Simulation summary

| compound | space group | case | functional | remark | result |
|---|---|---|---|---|---|
| bare TiN(100) surface | - | ordered monolayer of the alcohol C10H5F17O (R-OH → RO* + ½ H2, R = 1H,1H,2H,2H-perfluorodecyl), areal density 3.74 nm⁻², 2-molecule supercell | optB88-vdW on rev-vdW-DF2 geometries | not checked against measurements; noisy by about 0.05 eV | bare-substrate work function 3.19 eV |
| H-covered Ge(110) | - | neutral Ga atom on Ge's site, 1.36 nm² cell | HSE06-D3(BJ)//r2SCAN+rVV10 | r2SCAN+rVV10 missed its lab check | ΔE_seg from layer 6 to the surface layer, negative when the atom prefers the surface layer 0.32 eV; subsurface segregation energy from layer 6 to layer 2, negative if favored 0.10 eV; 6th-to-3rd-layer segregation energy, negative when segregation is favoured 0.04 eV; segregation energy from layer 6 to layer 4, negative if favorable 0.00 eV; segregation energy from the sixth atomic layer to the top atomic layer, with that site's H released to the gas as ½ H2 (negative if favourable) -0.07 eV |
| wurtzite GaN | - | Be–vacancy complex (Be_Ga–V_N), net magnetization 0 μB (q = +2), 1 μB (q = +1) | DD-r2SCAN | one charge is never the lowest (negative U); such values missed their lab check | FWHM at 0 K of the luminescence from electron capture by a centre of charge +2 0.42 eV |
| fluorinated α-Al2O3(0001), with 10.2 F per nm² | - | reaction Al* + F* + HNMe2(g) → Al(NMe2)* + HF(g) at a top Al atom (originally bonded to 3 F and 3 O), in a rebuilt form of the surface, 1.37 nm² cell | ωB97M-V//r2SCAN+rVV10 | not checked against measurements; the surface has many rebuilt forms, and lower ones may exist | reaction energy ΔE for taking up the ligand -0.08 eV |
| clean AlAs (110) | - | neutral P atom on As's site, 1.36 nm² surface cell | ωB97M-V//r2SCAN+rVV10 | r2SCAN+rVV10 missed its lab check | ΔE_seg from layer 6 to the surface layer, negative when the atom prefers the surface layer 0.15 eV; subsurface segregation energy from layer 6 to layer 2, negative if favored -0.01 eV; 6th-to-3rd-layer segregation energy, negative when segregation is favoured 0.03 eV; segregation energy from layer 6 to layer 4, negative if favorable 0.00 eV |
| tetragonal (P42/nmc) ZrO2 with Ho on 6.25% of the cation sites and compensating vacancies on 1.56% of the O sites | - | stress-free, one quasi-random Zr30Ho2O63 cell | r2SCAN+rVV10 | - | Ho effective coordination number 7.7; mean bond length of holmium atoms 2.316 Å; Zr effective coordination number 6.8; mean bond length of zirconium atoms 2.159 Å; O effective coordination number 3.4; mean bond length of oxygen atoms 2.167 Å |
| nitrogen substituting for oxygen near the interface of amorphous Al2O3 on amorphous InGa3Zn2O8 | - | 1.2 Å deep in the a-Al2O3 layer measured from interface 1, bonded to 2 Al and 1 Ga | TASK | one site in one model; includes a wider rearrangement of the stack; not converged with the cell's size; the same calculation in HSE06 missed its lab check | Hubbard U of the defect level, U_eff, with q = +2 as the middle charge state 0.00 eV |
| triply charged cation [In(C2H8N2)3]³⁺ in water | - | octahedral, singlet, ligand bound by 6 amine N; ligand, in any protonation state: ethylenediamine | ωB97M-V/SMD//B3LYP-D4 with 12 explicit outer waters | - | net intrinsic atomic orbital charge of the outer-sphere water molecules 0.31 e |
| H2O2(ads) → OOH(ads) + H(ads) on Rh(111) at a PF3 precoverage of 3.0 nm⁻² | - | surface cell area 1.01 nm² | rev-vdW-DF2 | this method missed its lab check on clean surfaces' barriers; any barrier to entering the layer is left out; only an estimate, as no saddle converged; further bonds break past the saddle | transition-state level on the energy profile, with the gas-phase reactant as zero -0.23 eV |
| Si2N2O | Cmc21, no. 36 | B–C complex (B_Si–C_N), charge -1, spin 1/2, about C1 symmetry, nucleus: N with 3 Si at 1.72 to 1.73 Å, 2.83 Å from the atom with the most spin | DD-PBE0 on HSE06 geometries | - | ¹⁴N Fermi contact hyperfine constant 7.87 MHz; nitrogen-14 anisotropic hyperfine parameter (A∥ − a)/2 1.38 MHz; quadrupolar coupling constant CQ for nitrogen-14 -2.09 MHz; spin density integrated over the atom's Voronoi cell 0.026 electrons |
| bare Mo(110) | - | band of the umbrella of CH3 bonded to three Mo (mixed with the antisymmetric deformation of CH3 bonded to three Mo; one mode per cell) at the reacting site after the step GaMe3 → GaMe2* + Me*, 1.1 nm² cell | r2SCAN+rVV10 | the product may have lower forms | contrib. of named motion to band 70 % |
| the second intermediate in the aqueous cleavage of the Si-O bond of SiF3-OAl(OH)3⁻ (a cluster model of a silicate of Al) by water | - | 3 further explicit waters, in pure water, associative path; at this point: adduct | ωB97M-V/SMD//B3LYP-D4 | - | Wiberg index of the scissile Si–O bond to the leaving group 0.77; IAO partial charge of the central Si 1.98 e; q_IAO(leaving O) -1.08 e |
| amorphous phase of In-Ga-Zn-O with 4:1:1 cation stoichiometry | - | O atom (bonded to 1 In, 1 Ga and 1 Zn; 3.92 Å from the defect) at an O vacancy (charge 0; the missing O was bonded to 2 In, 1 Ga and 1 Zn; nearest metals Zn at 1.7 Å, Ga at 2.0 Å, In at 2.4 Å, In at 2.6 Å and Ga at 3.2 Å) | HSE06 on r2SCAN geometries | such values missed their lab check; a learned potential made the glass | ¹⁷O C_Q 5.02 MHz |
| the reaction SiHI3* → SiHI2* + I* on Si-terminated HfSi(210) (axes b < c < a) | - | - | harmonic transition-state theory on RPBE//rev-vdW-DF2 | it probably has a faster way to split; further bonds break past the saddle | log10 of the reactive uptake coefficient per gas-surface collision at T = 300 °C 0.0 |
| amorphous ternary oxide containing gallium and zinc in a mole ratio of 1 to 1 | - | Ga atom (bonded to 4 O; 3.70 Å from the defect) at interstitial H (charge -1; as H on metal; nearest metals Zn at 1.6 Å, Zn at 1.7 Å, Ga at 3.2 Å, Ga at 3.2 Å and Ga at 3.5 Å) | r²SCAN | not checked against measurements; a learned potential made the glass; usually not the lowest form at this charge; includes a lasting rearrangement of the glass; without the cell's charged background, about 0.2 eV higher per unit of positive charge; with the core hole its sign may differ | initial-state Ga 1s binding energy relative to the average for gallium in the defect-free film 0.00 eV; Ga 1s BE shift (initial state only, same atom, defective minus pristine) -0.07 eV |
| amorphous In-Zn oxide (In:Zn = 1:2) | - | In atom (bonded to 5 O at 2.09 to 2.19 Å), defect-free, quenched sample 4 | LAK on r2SCAN geometries | such values missed their lab check, which had only other elements; a learned potential made the glass | ¹¹⁵In NQCC (C_Q) 298 MHz |
| Ru | P63/mmc, no. 194 | ordered alloy with Sb substituting for 1 of 16 Ru atoms, neutral Ru15Sb supercell, space group P-6m2, uniaxial tension along [0001], all other stress components relaxed | r²SCAN | run without spin, though a magnetic state lies lower at the highest stress | length of the most stretched Ru–Ru bond at 0% tensile strain 2.726 Å; length of the most stretched Ru–Ru bond at 1% tensile strain 2.746 Å; length of the most stretched Ru–Ru bond at 2.5% tensile strain 2.778 Å; length of the most stretched Ru–Ru bond at 5% tensile strain 2.837 Å; length of the most stretched Ru–Ru bond at 7.5% tensile strain 2.902 Å; length of the most stretched Ru–Ru bond at 8.8% tensile strain 2.943 Å |
| tetragonal PbTiO3 | P4mm, no. 99 | substitutional Sr on the Ti site | r²SCAN | this charge state isn't settled | d_min(Sr–O), q = 0 2.33 Å; strontium displacement from the lattice site in the 0 charge state 0.21 Å; d_min(Sr–O), q = -2 2.28 Å; strontium displacement from the lattice site in the -2 charge state 0.22 Å |
| the reaction SiH2Cl2* → SiHCl2* + H* on Si-terminated NbSi2(10-12) precovered with 5.2 I per nm² | - | 1.53 nm² cell | RPBE//rev-vdW-DF2 | not checked against measurements; the surface itself rearranges | reaction energy at infinite separation of the adsorbed species -0.08 eV |
| amorphous phase of In-Ga-Zn-O with 1:3:6 cation stoichiometry | - | O atom (bonded to 1 In, 1 Ga and 1 Zn; 3.20 Å from the defect) at interstitial H (charge +1; as a hydroxyl; nearest metals Ga at 2.5 Å, Zn at 2.6 Å, In at 3.0 Å, Zn at 3.0 Å and Zn at 3.1 Å) | r²SCAN | not checked against measurements; a learned potential made the glass; without the cell's charged background, about 0.2 eV higher per unit of positive charge; with the core hole its sign may differ | initial-state O 1s binding energy relative to the average for oxygen in the defect-free film 0.04 eV; O 1s BE shift (initial state only, same atom, defective minus pristine) 0.13 eV |
| bixbyite Y2O3 | - | N–Si complex (N_O–Si_Y), charge +4, C1 symmetry, local vibrational mode: the highest of 6 | RPBE at r2SCAN's lattice | its lab check passed, but had no case like this | mode frequency (harmonic) 932 1/cm |
| amorphous In2O3 (a-In2O3) | - | O atom (bonded to 4 In at 2.17 to 2.37 Å), quenched sample no. 5, free of defects | LAK on r2SCAN geometries | such values missed their lab check; a learned potential made the glass | ¹⁷O C_Q -2.64 MHz |
| gas-phase dissociative electron attachment e⁻ + TiCl3(Me-amd) → TiCl2(Me-amd) + Cl⁻ | - | Me-amd: N,N'-dimethylacetamidinato | B2GP-PLYP-D3(BJ)//ωB97X-D3(BJ) | not checked against measurements | thermodynamic threshold energy at 0 K 0.04 eV |
| amorphous ternary oxide containing gallium and zinc in a mole ratio of 1 to 2 | - | O atom (bonded to 1 Ga and 3 Zn; 3.89 Å from the defect) at an O vacancy (charge 0; the missing O was bonded to 1 Ga and 3 Zn; nearest metals Ga at 1.4 Å, Zn at 2.0 Å, Zn at 2.4 Å, Zn at 2.5 Å and Ga at 3.4 Å) | HSE06 on r2SCAN geometries | such values missed their lab check; a learned potential made the glass; includes a lasting rearrangement of the glass | ¹⁷O C_Q -2.26 MHz |